Computed values

At the PBE level, indium sulfide (InS) [Pnnm] ((100)-plane biaxial strain: +3.6%, cell clamped out of plane) shows a lowest optical phonon frequency at Γ (imaginary shown as negative) of 43.51 cm-1. According to rigid-ion Morse (force field), ordered Sn0.5Si0.5O2 [P-3m1] has a lowest optical phonon frequency at Γ (imaginary shown as negative) of -218.2 cm-1. According to SevenNet-0 (machine-learned potential), Mn4GaAlC2 [P-6m2] has a lowest optical phonon frequency at Γ (imaginary shown as negative) of 67.49 cm-1. According to PBE+D3, ordered Mg0.5Hg0.5I2 [P-4m2] has a lowest optical phonon frequency at Γ (imaginary shown as negative) of 16.52 cm-1.